vanadium molybdenum nitride VMoN2 (P-6m2), (11-20) surface plane, 7.0 Å thick layer / r²SCAN / average DOS within approximately ±0.2 eV of the Fermi level 0.531 states/eV per atom
sodium thorium fluoride Na2ThF6 (P-31m), neutral missing Na atom, vs. pure elements, 27 atoms/cell / HSE06 (remark: doubtful: it includes the strain energy of another functional's geometry) / formation energy E_f 8.3 eV
mercury sulfide HgS (P42/mnm), (101) surface plane, 14.4 Å thick layer / HSE06 / CBM depth below vacuum 3.5 eV
Sc3As2S (Immm), (010) surface, 8.0 Å film / HSE03 (remark: doubtful: it includes the strain energy of another functional's geometry) / surface formation energy 0.7 J m⁻²